{"formula": "a-SiO2 (4.1 OH/nm²)", "case": "etch step (*O)3SiF + NH3(g) → (*O)2SiF(NH2) + *OH (NH3 breaking the Si-O back bond), at the Si that starts bonded to F at 1.58, O at 1.60, O at 1.61 and O at 1.63 Å, whose 1.61 Å bond breaks, 1.45 nm² cell", "xc": "r2SCAN+rVV10", "remark": "this method missed its lab check on barriers; a higher saddle may lie on the way; one patch of a glass that a learned potential made; one site of one small amorphous model; the reference surface relaxed to a lower form; the surface is metastable, as it has a lower form", "activation energy E_a with respect to the adsorbed reactant state [eV]": 1.09, "TS energy relative to isolated reactants [eV]": 0.39, "backward barrier [eV]": 1.07}
{"formula": "clean W(110)", "case": "surface W atom (bonded to 10 W, and to Cl of the adsorbate; level with the adsorbate-free surface's top heavy atom; one of 6 alike) beside reacted Cl2 (split into 2 × Cl (on W)), coverage 0.88 per nm²", "xc": "RPBE ΔSCF on r2SCAN+rVV10 geometries", "remark": "its lab check passed, but had no case like this; other products may be lower", "tungsten 4f7/2 electron binding energy below the Fermi level after calibration against a single experimental peak [eV]": 31.26, "W 4f7/2 chemical shift referenced to the substrate's own W 4f7/2 line [eV]": -0.13}
{"formula": "amorphous BN with sp² bonding", "case": "one He atom, at one cell's lowest site, centred 3 Å from the nearest atom of the undisturbed glass, closest contact He to B 3.00 Å, at rest", "xc": "r2SCAN+rVV10", "remark": "the glass is a bond-switching model", "rigid-host harmonic ω_max of the guest [cm⁻¹]": 120, "rigid-host harmonic frequency ω of guest mode 2 (in descending order of frequency) [cm⁻¹]": 60}
{"formula": "diamond cubic Si", "sg": "#227", "case": "Y(i), in its lowest form at each charge", "xc": "DD-r2SCAN", "remark": "the spin is unsure", "V_rel (q = +1, E_F = VBM) [Å^3]": 23.6, "relaxation volume ΔV_rel of the +1 charge state, Fermi energy at the conduction band edge [Å^3]": 20.9, "linear strain dependence of the formation energy under in-plane biaxial tension on (001), defect charge +1, Fermi level pinned at the valence band edge [meV/%]": -185, "minimum ∂E_form/∂ε over orientations, uniaxial tension along [110] with lateral relaxation, charge state +1, Fermi level at E_v [meV/%]": -96, "formation energy change per unit tensile strain under [110] uniaxial stress, highest value over orientations, q = +1, E_F at the valence band maximum [meV/%]": -77}
{"formula": "bare Ru(0001)", "case": "reaction SiMe2(nBu)(NMe2) → C8H20NSi* + H* (by C-H scission; SiMe2(nBu)(NMe2) = butyl(dimethylamino)dimethylsilane), 1.01 nm² cell", "xc": "r2SCAN+rVV10", "remark": "crowded by its periodic images", "d_TS(C–H) of the bond cleaved in the reaction [Å]": 1.45, "lower bound on the imaginary frequency of the transition state [cm⁻¹]": 876, "zero-point vibrational energy (ZPVE) correction to the transition-state energy vs separated reactants [eV]": -0.18}
{"formula": "amorphous InGaZnO4", "case": "Ga atom (bonded to 4 O; 3.96 Å from the defect) at interstitial H (charge -1; as H on metal; nearest metals In at 1.9 Å, In at 2.2 Å, Ga at 2.6 Å, Ga at 2.6 Å and Zn at 2.8 Å)", "xc": "LAK on r2SCAN geometries", "remark": "such values missed their lab check; a learned potential made the glass; usually not the lowest form at this charge", "⁷¹Ga C_Q [MHz]": 19.4}
{"formula": "the gas-phase reaction Zr(NMe2)3(NSi2H6) → Zr(NMe2)3 + NSi2H6", "case": "NSi2H6: disilylamido", "xc": "a collision-limit estimate on ωB97M-V//PBE0-D3(BJ)", "remark": "not checked against measurements", "log10 k_∞ (s⁻¹), upper bound, 200 °C": -32.3, "log10 k_∞ (s⁻¹), upper bound, 300 °C": -23.3, "log10 k_∞ (s⁻¹), upper bound, 400 °C": -16.9}
{"formula": "CH3NCH2 adsorbed on Si/Ti-terminated Ti5Si3(0001)", "xc": "rev-vdW-DF2", "remark": "this method missed its lab check on binding energies; the program warned about an electronic state", "harmonic Gibbs free energy of adsorption at 10 Pa and 200 °C [eV]": -1.52, "harmonic Gibbs free energy of adsorption at 10 Pa and 300 °C [eV]": -1.24, "harmonic Gibbs free energy of adsorption at 10 Pa and 400 °C [eV]": -0.96}
{"formula": "dissociation of Rh(acac)(CO)2* into Rh(CO)2* and acac* on the Rh(211) surface", "case": "acac: acetylacetonate", "xc": "optB88-vdW//rev-vdW-DF2", "remark": "the same calculation in rev-vdW-DF2 missed its lab check", "activation energy from the adsorbed reactant [eV]": 0.36, "energy of the activated complex relative to the reactant in the gas phase [eV]": -3.72}
{"formula": "gas-phase dissociation ScCl2(OiPr) → ScCl(OiPr) + Cl", "xc": "ωB97M-V//ωB97X-D3(BJ)", "remark": "not checked against measurements", "dissociation energy at 0 K [eV]": 5.24}
{"formula": "reaction Ta(CH3C(CH2)(CH3)N)* → Ta* + CH3C(CH2)(CH3)N* on N-terminated ε-TaN(10-11)", "xc": "optB88-vdW//rev-vdW-DF2", "remark": "the same calculation in rev-vdW-DF2 missed its lab check", "activation energy from the adsorbed reactant [eV]": 1.14}
{"formula": "Ir_6 on NH-terminated TiN(111), NH filling every site of the next N layer", "case": "lowest flat-lying form", "xc": "r2SCAN+rVV10", "remark": "a lower flat form between the capping groups may have been missed; an idealized termination", "smallest Ir-Ir separation within the cluster [Å]": 2.32, "nearest-neighbour distance to surface H [Å]": 2.07, "Bader net charge on the supported cluster (positive = electron-deficient) [e]": -0.69, "net spin magnetization of the cluster by Hirshfeld partitioning [μ_B]": 1.8, "adhesion energy of the cluster to the support, without cluster relaxation energy (positive = attractive) [eV]": 2.95}
{"formula": "a-TiO2", "case": "reaction Ti-O + H2 → Ti-H + H-O of one molecule with one Ti-O bond, at one 1.92 Å bond picked as typical, with the attacked Ti bonded to 6 O, and the leaving O to 3 Ti at angles of 102° and 160° to the bond, in the product", "xc": "r2SCAN+rVV10", "remark": "a learned potential made the glass; other bonds change too; reducing the cations instead may be far more favourable; the attacked bond doesn't fully break", "Bader charge on the attacked Ti atom [e]": 2.25, "q_Bader(leaving O) [e]": -1.30, "q_Bader(attacking H of the molecule) [e]": -0.33, "net atomic charge of the transferred H from Bader analysis [e]": 0.64}
{"formula": "amorphous WO3 slab with a surface OH density of 4.1 per nm², modeling the native oxide on tungsten", "case": "reaction BuPO3H2 → O2P(OH)Bu* + H* (by O-H scission; BuPO3H2 = butylphosphonic acid), 1.46 nm² cell", "xc": "ωB97M-V//r2SCAN+rVV10", "remark": "r2SCAN+rVV10 missed its lab check on barriers; a lower path may exist; one patch of a glass that a learned potential made", "reaction barrier from the adsorbed state [eV]": 0.55, "E_TS relative to the separated reactants [eV]": -1.01}
{"formula": "β-Si3N4(0001) with 6.0 NH2 and 6.0 NH per nm²", "case": "F atom (no bond to the surface; accepting 4 H bonds from N) of reacted XeF2 (split into Xe (with no bond to the surface), F (with no bond to the surface) and F (on Si)), coverage 0.67 per nm²", "xc": "r2SCAN ΔSCF on r2SCAN+rVV10 geometries", "remark": "not checked against measurements; other products may be lower", "F 1s CLS vs. Xe-bonded F in gas-phase XeF2 [eV]": -5.97, "F 1s BE shift, initial-state part (reference: F bonded to Xe in gas-phase XeF2) [eV]": -5.05, "core-hole screening part of the F 1s CLS relative to F bonded to Xe in an isolated XeF2 molecule [eV]": -0.92}
{"formula": "amorphous In-Ga-Zn oxide (In:Ga:Zn = 2:1:1)", "case": "H atom (neighbours In at 1.80 Å (which has 4 O); nearest O at 2.62 and 2.65 Å) at interstitial H (charge -1; as H on metal; nearest metals In at 1.8 Å, Ga at 2.4 Å, In at 2.6 Å, In at 3.2 Å and Zn at 3.4 Å)", "xc": "r2SCAN", "remark": "such values missed their lab check, which had only other elements; a learned potential made the glass; usually not the lowest form at this charge; includes a lasting rearrangement of the glass", "²H QCC (C_Q) [MHz]": 0.052, "η (EFG)": 0.10}
{"formula": "clean AlN(10-10)", "case": "F atom (bonded to Si, and to Al of the surface; one of 2 alike) of intact adsorbed SiF4, coverage 1.08 per nm²", "xc": "r2SCAN on r2SCAN+rVV10 geometries", "remark": "at best metastable, as a reacted form is lower", "ground-state QTAIM charge of F [e]": -0.87}
{"formula": "amorphous In-Ga-Zn oxide (In:Ga:Zn = 10:1:1)", "case": "In atom (bonded to 5 O at 2.05 to 2.29 Å), defect-free, quenched sample 1", "xc": "LAK on r2SCAN geometries", "remark": "such values missed their lab check, which had only other elements; a learned potential made the glass", "C_Q(¹¹⁵In) [MHz]": 189}
{"formula": "(0001)-oriented wurtzite Al0.67Sc0.33N between short-circuited tantalum-terminated TaN(111) electrodes", "case": "8 cation planes thick, ordered alloy with zigzag chains of the rarer cation, rock-salt TaN strained to fit the film, abrupt single-domain model", "xc": "LDA on r2SCAN+rVV10 geometries", "remark": "not checked against measurements; the electrode is strained by up to 5.4%; a band edge is near the Fermi level in r2SCAN+rVV10, so carriers may spill into the film", "out-of-plane electric field E_z inside the film (negative if antiparallel to P) [MV/cm]": -3.8}
{"formula": "amorphous Ga-Zn oxide (Ga:Zn = 1:1)", "case": "O atom (neighbours Ga at 1.90 Å (which has 3 O), Zn at 1.96 Å (4 O), Zn at 1.97 Å (4 O), Zn at 2.13 Å (3 O); 2.84 Å from the defect) at an O vacancy holding one H (charge 0; as H on metal; the missing O was bonded to 2 Ga and 2 Zn; nearest metals Ga at 1.6 Å, Ga at 1.7 Å, Zn at 2.1 Å, Zn at 2.4 Å and Zn at 2.9 Å)", "xc": "HSE06 on r2SCAN geometries", "remark": "not checked against measurements; a learned potential made the glass; this form is never the stable one in HSE06", "Fermi contact coupling A_iso of ¹⁷O [MHz]": -111, "principal ¹⁷O hyperfine coupling constant of smallest magnitude [MHz]": -96.0, "intermediate-magnitude principal component of the oxygen-17 hyperfine interaction [MHz]": -97.0, "oxygen-17 principal hyperfine parameter A of largest magnitude [MHz]": -140}
{"formula": "amorphous In-Ga-Zn oxide (In:Ga:Zn = 1:1:2)", "case": "O atom (neighbours Zn at 1.95 Å (which has 4 O), Zn at 2.02 Å (4 O), In at 2.10 Å (6 O), In at 2.19 Å (4 O); 3.03 Å from the defect) at interstitial H (charge -1; as H on metal; nearest metals Zn at 1.7 Å, In at 1.9 Å, Zn at 2.7 Å, Ga at 2.9 Å and Zn at 3.4 Å)", "xc": "r2SCAN", "remark": "not checked against measurements; a learned potential made the glass; usually not the lowest form at this charge; includes a lasting rearrangement of the glass; without the cell's charged background, about 0.2 eV higher per unit of positive charge; with the core hole its sign may differ", "O 1s XPS binding energy shift (initial-state approximation) referenced to the mean of all O sites in the defect-free film [eV]": -0.21, "O 1s binding energy shift in the initial-state approximation, relative to the same atom without the defect [eV]": 0.45}
{"formula": "wurtzite ZnO with uncompensated vacancies on 6.25% of the O sites", "case": "stress-free, Zn48O45 cell, uniform polarization reversal through the layered hexagonal structure", "xc": "PBEsol", "remark": "not checked against measurements", "energy barrier to polarisation reversal, ΔE_b [meV per formula unit]": 133.1, "energy difference between the reversed and initial states at fixed dopant positions [meV per formula unit]": 0.0, "c-axis spontaneous polarization, half the polarization change on switching [μC/cm²]": 87.1}
{"formula": "a-HfO2 (6.7 OH/nm²)", "case": "reaction MoCl5 → MoCl4* + Cl* at a full inhibitor layer of ethanol (bound by EtOH + OH* → C2H5O* + H2O; 5.9 per nm²), less one molecule per cell,, 1.19 nm² cell", "xc": "optB88-vdW//r2SCAN+rVV10", "remark": "not checked against measurements; in the adsorbed product the ligand only bridges to the surface; one patch of a glass that a learned potential made; other bonds change too", "reaction energy from the separated reactants to the adsorbed products [eV]": -0.68}
{"formula": "OH-terminated wz-CoO(0001), 5.7 bridge-bonded OH per nm², a model for cobalt's native oxide", "case": "reaction HfCl4 → HfCl3* + Cl* at a full inhibitor layer of acetic acid (bound by AcOH + OH* → C2H3O2* + H2O; 5.7 per nm²), less one molecule per cell,, 1.40 nm² cell", "xc": "rev-vdW-DF2//r2SCAN+rVV10", "remark": "not checked against measurements; other bonds change too; this method nearly closes the oxide's gap", "reaction energy from the separated reactants to the adsorbed products [eV]": -1.34}